Computed values

When CuTaSi in I4/mmm, no. 139 is calculated with r²SCAN, the atomic volume is 13.8 A^3/atom.